Al5Mo (R-3c), randomly placed Al vacancies, 6.2 per 100 lattice sites, or 8% of the Al sites; DFT (PBEsol) (remark: many defects may have changed form on relaxing); typical Mo–Mo nearest-neighbor distance: 4.79 angstrom; typical d_NN(Mo→Al): 2.64 angstrom; typical Al–Al nearest-neighbor distance: 2.66 angstrom